A Ga atom (in CH3Ga; bonded to C, and to 2 N and Ga of the surface) of reacted GaMe3 (split into CH3Ga (on Ga and N) and 2 × CH3 (on Ga)) on clean GaN(10-10) surface (coverage 1.01 per nm²) was studied in PBEsol ΔSCF on r²SCAN+rVV10 geometries (remark: its lab check passed, but had no case like this; its calibration, in a metal, may not carry over; other products may be lower), where its BE(Ga 2p3/2) relative to E_vac of the surface prior to adsorption (single-line experimental calibration) equals 1122.96 eV.
Within HSE06 ΔSCF on r²SCAN+rVV10 geometries, a Ga atom (in C2H5Ga; bonded to C, and to 3 O of the surface) of the adsorbed product of the step O-H* + O-GaEt2* → (O)2GaEt* + C2H6 (earlier: GaEt3 binds at O-H and loses Et as C2H6) on a-InGaZnO4 (6.9 OH/nm²) (coverage 0.86 per nm²) (remark: its lab check passed, but had no case like this; one small patch, and a learned potential made the glass; the surface is metastable, as it has a lower form; its calibration, in a metal, may not carry over; the product may have lower forms) is found to have a BE(Ga 2p3/2) relative to E_vac of the surface prior to adsorption (single-line experimental calibration) of 1122.19 eV.